First-principles data

r2SCAN meta-GGA predicts that Ti2CdN (P63/mmc) has a net magnetization of 0.00 μB per atom.